* single Br_Si defect 4.5 Å beneath the Si-terminated CoSi2(111) surface: r²SCAN+rVV10 on rescaled rev-vdW-DF2 geometries (remark: the same calculation in rev-vdW-DF2 missed its lab check on pure metals; the thin clean slab is slightly more stable with its upper planes slid) formation energy of substitutional Br on the Si site relative to HBr(g) − 1/2 H2(g) and Si(s) 3.68 eV, ΔE_seg (this site minus the equivalent site at 6.1 Å depth) -0.02 eV
* Cu(111) slab with a single F-for-Cu substitution at 4.1 Å depth: BEEF-vdW on rescaled rev-vdW-DF2 geometries (remark: the same calculation in rev-vdW-DF2 missed its lab check on pure metals) formation energy of substitutional F on the Cu site relative to HF(g) − 1/2 H2(g) and Cu(s) 1.65 eV
* Al-terminated RuAl(100) with one Ru atom 4.3 Å below the surface replaced by Ti: r²SCAN+rVV10 on rescaled rev-vdW-DF2 geometries (remark: the same calculation in rev-vdW-DF2 missed its lab check on pure metals) reaction energy ΔE for host + Ti(s) → Ti-substituted host + Ru(s) -0.16 eV
* stepped Ru(10-15) with one Ru atom at a depth of 2.3 Å replaced by Cu: RPBE on rescaled rev-vdW-DF2 geometries (remark: the same calculation in rev-vdW-DF2 missed its lab check on pure metals) reaction energy ΔE for host + Cu(s) → Cu-substituted host + Ru(s) 0.73 eV, ΔE_seg (this site minus the equivalent site at 3.9 Å depth) -0.06 eV
* Rh(110) slab with a single N-for-Rh substitution at 1.2 Å depth, N does not stay on-site when relaxed: BEEF-vdW on rescaled rev-vdW-DF2 geometries (remark: the same calculation in rev-vdW-DF2 missed its lab check on pure metals; metastable, as a structure with a displaced host atom lies lower) ΔE_sub (N from NH3(g) − 3/2 H2(g), Rh to Rh(s)) 1.88 eV, ΔE_seg (this site minus the equivalent site at 5.2 Å depth) -1.54 eV
* Pt(111) slab with a single Si-for-Pt substitution at 4.6 Å depth: r²SCAN+rVV10 on rescaled rev-vdW-DF2 geometries (remark: the same calculation in rev-vdW-DF2 missed its lab check on pure metals) reaction energy ΔE for host + Si(s) → Si-substituted host + Pt(s) -1.44 eV
* Ir(100) slab with a single In-for-Ir substitution at 3.8 Å depth: r²SCAN+rVV10 on rescaled rev-vdW-DF2 geometries (remark: the same calculation in rev-vdW-DF2 missed its lab check on pure metals; the real surface reconstructs, unlike this one) ΔE_sub (In from InH3(g) − 3/2 H2(g), Ir to Ir(s)) -1.63 eV
* In in place of one Si atom 4.6 Å below the Si-terminated NiSi2(111) surface: BEEF-vdW on rescaled rev-vdW-DF2 geometries (remark: the same calculation in rev-vdW-DF2 missed its lab check on pure metals) ΔE_sub (In from InH3(g) − 3/2 H2(g), Si to Si(s)) -1.05 eV
* one Cl atom filling a single Mo vacancy 5.0 Å beneath the Si-terminated (112) facet of tetragonal-phase MoSi2, Cl does not stay on-site when relaxed: BEEF-vdW on rescaled rev-vdW-DF2 geometries (remark: the same calculation in rev-vdW-DF2 missed its lab check on pure metals) formation energy of substitutional Cl on the Mo site relative to HCl(g) − 1/2 H2(g) and Mo(s) 6.91 eV
* Si-terminated C54-TiSi2(111) surface with one Si atom at 4.4 Å depth replaced by Rh, lattice parameters a < b < c: RPBE on rescaled rev-vdW-DF2 geometries (remark: the same calculation in rev-vdW-DF2 missed its lab check on pure metals; the clean surface is partly reconstructed) reaction energy ΔE for host + Rh(s) → Rh-substituted host + Si(s) 0.39 eV
* single Ni_Al defect 4.0 Å beneath the Al-terminated Al3Ti(110) surface, Ni does not stay on-site when relaxed: RPBE on rescaled rev-vdW-DF2 geometries (remark: the same calculation in rev-vdW-DF2 missed its lab check on pure metals) E_f(Ni_Al) referenced to solid Al and FM bulk Ni 0.86 eV
* As_Al in RhAl(110) (top surface layer, Al/Rh-terminated): r²SCAN+rVV10 on rescaled rev-vdW-DF2 geometries (remark: the same calculation in rev-vdW-DF2 missed its lab check on pure metals) ΔE_sub (As from AsH3(g) − 3/2 H2(g), Al to Al(s)) -0.18 eV, ΔE_seg (this site minus the equivalent site at 4.3 Å depth) -2.35 eV
* Mo(100) slab with a single Br-for-Mo substitution at 4.6 Å depth: r²SCAN+rVV10 on rescaled rev-vdW-DF2 geometries (remark: the same calculation in rev-vdW-DF2 missed its lab check on pure metals) formation energy of substitutional Br on the Mo site relative to HBr(g) − 1/2 H2(g) and Mo(s) 4.43 eV
* substitutional Br at the Ti site 4.2 Å below the Al-terminated γ-TiAl(110) surface, orientation given in four-atom-cell notation: r²SCAN+rVV10 on rescaled rev-vdW-DF2 geometries (remark: the same calculation in rev-vdW-DF2 missed its lab check on pure metals; the slab may have a lower magnetic state) formation energy of substitutional Br on the Ti site relative to HBr(g) − 1/2 H2(g) and Ti(s) 2.65 eV
* substitutional B at the Ni site 1.7 Å below the Ni/Si-terminated NiSi(111) surface, indexed with b < a < c, B off-site after relaxation: rev-vdW-DF2 (remark: this method missed its lab check on pure metals) formation energy of substitutional B on the Ni site relative to BH3(g) − 3/2 H2(g) and ferromagnetic Ni(s) 0.60 eV, ΔE_seg (this site minus the equivalent site at 4.0 Å depth) -0.85 eV
* substitutional C at the Co site 3.0 Å below the Co/Si-terminated CoSi(100) surface, C does not stay on-site when relaxed: RPBE on rescaled rev-vdW-DF2 geometries (remark: the same calculation in rev-vdW-DF2 missed its lab check on pure metals; the clean slab may be magnetic; metastable, as the impurity lies lower away from the site) substitutional formation energy (C from CH4(g) − 2 H2(g), Co to ferromagnetic solid Co) 4.90 eV
* Ni_Al in IrAl(110) (top surface layer, Al/Ir-terminated): RPBE on rescaled rev-vdW-DF2 geometries (remark: the same calculation in rev-vdW-DF2 missed its lab check on pure metals) E_f(Ni_Al) referenced to solid Al and FM bulk Ni 2.28 eV, ΔE_seg (this site minus the equivalent site at 4.4 Å depth) 0.01 eV
* Ag-for-Ta substitution in amorphous TaB2, mean of the per-site values: PBEsol on r²SCAN geometries (remark: not checked against measurements; a learned potential made the glass) E_sub with μ_Ag and μ_Ta set to the bulk elements 3.27 eV
* single B_Si defect 1.9 Å beneath the Si-terminated NbSi2(10-12) surface: BEEF-vdW on rescaled rev-vdW-DF2 geometries (remark: the same calculation in rev-vdW-DF2 missed its lab check on pure metals) ΔE_sub (B from BH3(g) − 3/2 H2(g), Si to Si(s)) 0.51 eV, ΔE_seg (this site minus the equivalent site at 4.1 Å depth) -0.28 eV
* single Mo-for-Al substitution in the uppermost atomic plane of Al(111): RPBE on rescaled rev-vdW-DF2 geometries (remark: the same calculation in rev-vdW-DF2 missed its lab check on pure metals) reaction energy ΔE for host + Mo(s) → Mo-substituted host + Al(s) -0.17 eV, ΔE_seg (this site minus the equivalent site at 4.7 Å depth) 0.71 eV
* single Ta-for-Si substitution in the terminating Si plane of Mo3Si(110): r²SCAN+rVV10 on rescaled rev-vdW-DF2 geometries (remark: the same calculation in rev-vdW-DF2 missed its lab check on pure metals) reaction energy ΔE for host + Ta(s) → Ta-substituted host + Si(s) 2.57 eV, ΔE_seg (this site minus the equivalent site at 3.2 Å depth) 0.73 eV
* Sc-terminated ScSi(010) with one Si atom 5.4 Å below the surface replaced by O, axes c < a < b, O relaxes off the site: RPBE on rescaled rev-vdW-DF2 geometries (remark: the same calculation in rev-vdW-DF2 missed its lab check on pure metals) formation energy of substitutional O on the Si site relative to H2O(g) − H2(g) and Si(s) 0.46 eV
* nickel replacing one aluminum atom 4.2 Å beneath the NiAl(110) surface terminated by aluminum and nickel: r²SCAN+rVV10 on rescaled rev-vdW-DF2 geometries (remark: the same calculation in rev-vdW-DF2 missed its lab check on pure metals) E_f(Ni_Al) referenced to solid Al and FM bulk Ni 1.28 eV
* O in place of one Ni atom 4.0 Å below the ferromagnetic Ni(111) surface, O relaxes off the site: r²SCAN+rVV10 on rescaled rev-vdW-DF2 geometries (remark: the same calculation in rev-vdW-DF2 missed its lab check on pure metals) O-for-Ni replacement energy (reservoirs: gaseous H2O minus H2, ferromagnetic bulk Ni) 3.01 eV